We ran RPBE on interstitial O at the (114)[1-10] symmetric tilt grain boundary in C11b WSi2 (one impurity atom per 0.82 nm²) (remark: not checked against measurements) and found that its segregation energy from an interstitial site in bulk WSi2 (negative if bound) (most stable site) is -2.56 eV.